{"formula": "SrAc2S2H4", "sg": "I4/mmm, tetragonal", "xc": "PBEsol+D3(BJ)+SOC", "remark": "without LO-TO splitting", "maximum zone-center phonon frequency (no LO-TO splitting) [cm-1]": 1070}
{"formula": "Ga2TaSbO8", "sg": "Cmmm", "xc": "SevenNet-l3i5 (machine-learned potential)", "remark": "without LO-TO splitting", "maximum zone-center phonon frequency (no LO-TO splitting) [cm-1]": 774}